DFT results

Formula	Space group	Functional	Formation energy per atom [eV/atom]
Cd2HgZnS4	I-42m	HSE06	-0.65